Computed values

Formula & System & Functional & Remark & Result \\
\hline
Si(100)-(2×1), with one OH and one H on each dimer, and every OH on the same side of the row & Si atom (in SiH2; bonded to 2 H, and to O and Si of the surface) of reacted SiH2 (turned into H3OSi (with OH from the slab, on Si)), coverage 0.85 per nm² & r²SCAN ΔSCF on r²SCAN+rVV10 geometries & its lab check passed, but had no case like this; the surface is metastable, as it has a lower form; other products may be lower & Si 2p3/2 BE (vs. E$_{vac}$ of the adsorbate-free surface, one-point calibration to experiment) 105.02 eV; ΔBE(Si 2p3/2) vs. the substrate peak 1.45 eV; Si 2p3/2 CLS in the initial-state approximation, relative to the substrate peak 0.17 eV; core-hole screening contribution to the Si 2p3/2 BE shift relative to the substrate signal 1.28 eV \\
bare β-Si3N4(0001) & surface Si atom (bonded to 3 N, and to Cl of the adsorbate; 0.3 Å below the adsorbate-free surface's top heavy atom; Si-N 1.70 to 1.76 Å, Si-adsorbate Cl 2.08 Å; one of 2 alike) beside intact adsorbed Si2Cl6, coverage 0.67 per nm² & PBEsol ΔSCF on r²SCAN+rVV10 geometries & its lab check passed, but had no case like this; the surface is metastable, as it has a lower form; partly dissociated, with a bond stretched by over 18%; at best metastable, as a reacted form is lower & Si 2p3/2 BE (vs. E$_{vac}$ of the adsorbate-free surface, one-point calibration to experiment) 107.70 eV; ΔBE(Si 2p3/2) vs. the substrate peak 0.97 eV \\